DFT results

r2SCAN meta-GGA predicts that rhombohedral IrRhSr<sub>2</sub>Zn<sub>6</sub> (R-3m) has a permittivity at 633 nm (ε1) of 2.5 and a permittivity at 633 nm (ε2) of 9.8. r2SCAN meta-GGA gives monoclinic As<sub>2</sub>Mg<sub>2</sub>Pd<sub>3</sub> (C2/m) a permittivity at 633 nm (ε1) of 0.33 and a permittivity at 633 nm (ε2) of 14. r2SCAN meta-GGA predicts that cubic Co<sub>4</sub>InY (F-43m) has a permittivity at 633 nm (ε1) of 2.8 and a permittivity at 633 nm (ε2) of 22. r2SCAN meta-GGA predicts that orthorhombic LiPtZr (Cmcm) has a permittivity at 633 nm (ε1) of -2.9 and a permittivity at 633 nm (ε2) of 14. r2SCAN meta-GGA gives tetragonal As<sub>4</sub>PdRh<sub>3</sub>Sr<sub>2</sub> (P-4m2) a permittivity at 633 nm (ε1) of -4.1 and a permittivity at 633 nm (ε2) of 8.6. r2SCAN meta-GGA predicts that tetragonal Ni<sub>6</sub>P<sub>5</sub>Sc<sub>2</sub> (I4/mmm) has a permittivity at 633 nm (ε1) of -1.1 and a permittivity at 633 nm (ε2) of 15. r2SCAN meta-GGA gives cubic Mn<sub>4</sub>MoNb (F-43m) a permittivity at 633 nm (ε1) of 3.2 and a permittivity at 633 nm (ε2) of 29. r2SCAN meta-GGA predicts that hexagonal Au<sub>6</sub>BaSb<sub>4</sub> (P-6) has a permittivity at 633 nm (ε1) of -3.9 and a permittivity at 633 nm (ε2) of 22. r2SCAN meta-GGA gives tetragonal Ba<sub>2</sub>GaGe<sub>3</sub>Pd<sub>4</sub> (P-4m2) a permittivity at 633 nm (ε1) of -9.6 and a permittivity at 633 nm (ε2) of 11. r2SCAN meta-GGA gives tetragonal Ca<sub>2</sub>PdSi<sub>2</sub> (P4/mbm) a permittivity at 633 nm (ε1) of 4.3 and a permittivity at 633 nm (ε2) of 16. r2SCAN meta-GGA predicts that monoclinic Ag<sub>7</sub>Ga<sub>2</sub>In<sub>2</sub> (C2/m) has a permittivity at 633 nm (ε1) of -20 and a permittivity at 633 nm (ε2) of 15. r2SCAN meta-GGA gives ZrNiRu2B (P4/mmm) a permittivity at 633 nm (ε1) of 17 and a permittivity at 633 nm (ε2) of 23. r2SCAN meta-GGA gives hexagonal B<sub>6</sub>C<sub>3</sub>NbTh<sub>2</sub> (P6/mmm) a permittivity at 633 nm (ε1) of 1.7 and a permittivity at 633 nm (ε2) of 17. r²SCAN+rVV10 gives monoclinic As<sub>2</sub>SiTe<sub>3</sub>Y<sub>6</sub> (C2/m) a permittivity at 633 nm (ε1) of 7.0 and a permittivity at 633 nm (ε2) of 7.0. r2SCAN meta-GGA predicts that cubic CuMn<sub>2</sub>S<sub>4</sub> (Fd-3m) has a permittivity at 633 nm (ε1) of 1.4 and a permittivity at 633 nm (ε2) of 11. r²SCAN+rVV10 gives Y4PTe3 (I4/mmm) a permittivity at 633 nm (ε1) of 0.35 and a permittivity at 633 nm (ε2) of 2.6.